Computed values

| compound | symmetry | system | method | remark | result |
|---|---|---|---|---|---|
| La2O | P4/mmm | (110) surface, 7.7 Å film | BEEF-vdW | doubtful: it includes the strain energy of another functional's geometry | surface energy 0.70 J/m² |
| SnI2 | C2/m | sheet, 2 layers | HSE03 | - | electron affinity 3.73 eV |
| AuRhGeSeS3 | C2/m | - | DFT (r2SCAN) | - | energy of formation -0.39 eV per atom |
| tetragonal InCs₂Cl₅ | I4mm, #107 | - | DFT (r2SCAN) | - | volume 36.4 Å³ per atom |
| PdGdSb | - | film with its surfaces parallel to the (101̄0) planes, about 8 Å thick, with gold in place of the outermost palladium | LDA+U | - | calculated band gap 0.00 eV |
| CaCuO2 | P4/mmm | Sn substituting for Cu, 12.5% Sn | DFT (r2SCAN) | - | density of states within about 0.4 eV of the Fermi level 0.112 states/eV per atom |
| MnPdGa2 | P4/mmm | (110) surface, 5.9 Å film | HSE12s | - | density of states within about 0.2 eV of the Fermi level 0.324 states/eV per atom; spin polarisation near the Fermi level -28.28 %; largest spin moment on one atom 4.365 μB |
| tolovkite (IrSbS) | P213 | (001) surface, 15.1 Å film | DFT (r2SCAN) | - | ionization potential 5.13 eV |
| CoNi4 | I4/m | (100) surface, 8.2 Å film | hybrid DFT (HSE06) | doubtful | work function 4.17 eV |
| monoclinic ordered In₀.₅Ga₀.₅S₀.₇₅Te₀.₂₅ | Pm, #6 | lead-for-indium substitution (6-fold site), 1/8 substitution | DFT-PBEsol | doubtful: it relaxed to a cell whose proportions differ from the given one's by over 8% | calculated gap between filled and empty levels 0.000 eV |
| tetragonal Au₂SrBa₄O₈ | I4/mmm, #139 | - | r²SCAN0 | - | calculated widest gap near the Fermi level 3.743 eV; calculated gap between filled and empty levels 3.743 eV |
| tetragonal IrNb₂Ta | P4₂/mmc, #131 | neutral nitrogen at an interstitial site, 32-atom supercell | hybrid DFT (HSE06) | - | density of states within about 0.4 eV of the Fermi level 0.437 states/eV per atom |
| La2PdGe2 | C2/m | - | PET-OMAD-S (machine-learned potential) | - | energy of formation -0.99 eV per atom |
| rhombohedral CoO₈Cl₂ | R3̄, #148 | 2D form, 2L | r²SCAN+rVV10 | - | cleavage energy 0.21 J/m² |
| orthorhombic Ni₅Pt₆Si | Cmmm, #65 | (010) face, d_slab = 17.3 Å | r²SCAN+rVV10 | - | density of states within about 0.2 eV of the Fermi level 0.945 states/eV per atom; spin polarisation near the Fermi level -63.55 %; largest spin moment on one atom 1.084 μB |
| cubic PtSbSe | P2₁3, #198 | - | rev-vdW-DF2 | - | density of states within about 0.4 eV of the Fermi level 0.432 states/eV per atom |
| tetragonal Ni₃PdFe₂Mn₂ | P4/mmm, #123 | (110) face, d_slab = 9.3 Å | DFT-PBEsol | - | mean distance to the nearest neighbour 2.438 Å; distance between the film's outermost nuclei 7.858 Å; shortest distance between two atoms 2.367 Å |
| tetragonal Y₂La₂Ge₂O | I4/mmm, #139 | (100) face, d_slab = 11.3 Å | hybrid DFT (HSE06) | - | calculated band gap 0.00 eV |
| monoclinic Pt₄La₃Ge₂ | C2/m, #12 | (001) face, d_slab = 16.5 Å | DFT (r2SCAN) | - | surface energy 0.89 J/m² |
| monoclinic MnHfO₄ | P2/c, #13 | (010) face, d_slab = 10.3 Å | DFT (r2SCAN) | not the ground state | surface energy 1.10 J/m² |
| orthorhombic CuCsS | Cmcm, #63 | (100) face, d_slab = 10.5 Å | PET-OMat-S (machine-learned potential) | - | surface energy 0.23 J/m² |
| tetragonal Al₄CuPt₃Ca₂ | P4̄m2, #115 | neutral calcium-on-platinum antisite defect (5-fold site), 30-atom supercell, referenced to the pure elements | r²SCAN+SOC | doubtful: it includes the strain energy of another functional's geometry | defect formation energy 4.30 eV |
| orthorhombic ReMo₂TaSe₈ | Pmm2, #25 | - | PBEsol+DMFT | - | largest lasting moment of a d shell in the paramagnet 0.139 μB; largest instantaneous moment of a d shell 1.764 μB |
| orthorhombic NaHCN₂ | Pbcm, #57 | neutral vacancy on the nitrogen sublattice (3-fold site), 40-atom supercell, referenced to the pure elements | MACE-MPA-0 (machine-learned potential) | - | defect formation energy 1.93 eV |
| triclinic ordered Sn₀.₅Ge₀.₅SeS | P1, #1 | - | B3PW91 | doubtful: it includes the strain energy of another functional's geometry | energy of mixing from GeSeS and SnSeS in the Pc structure -0.267 meV/atom |
| BiIn3S6 | P21/m | - | DFT-PBEsol | - | volume 23.0 Å³ per atom |
| trigonal AlNbZrC | P3̄m1, #164 | silicon-for-aluminum substitution, 1/8 substitution | hybrid DFT (HSE06) | - | density of states within about 0.4 eV of the Fermi level 0.291 states/eV per atom |
| rhombohedral TlNa₂SbI₆ | R3, #146 | neutral vacancy on the iodine sublattice (site 2 of 2), 30-atom supercell, referenced to the pure elements | DFT (r2SCAN) | - | defect formation energy 1.96 eV |
| orthorhombic PbSnHg₂Cu₄Se₈ | Imm2, #44 | - | SevenNet-0 (machine-learned potential) | - | energy of formation -0.24 eV per atom |
| orthorhombic Ru₂WNbO₈ | Pmmm, #47 | neutral vacancy on the ruthenium sublattice (site 1 of 2), 36-atom supercell | DFT (r2SCAN) | - | mean outward shift of the defect site's first shell of neighbours 0.152 Å; largest shift of a host atom 0.209 Å |
| monoclinic Pd₈SbSe₂ | C2/m, #12 | (100) face, d_slab = 13.9 Å | DFT (r2SCAN) | - | work function 4.75 eV |
| MgCdZn6S8 | P-42m | - | hybrid DFT (HSE06) | - | calculated widest gap near the Fermi level 3.254 eV; calculated gap between filled and empty levels 3.254 eV |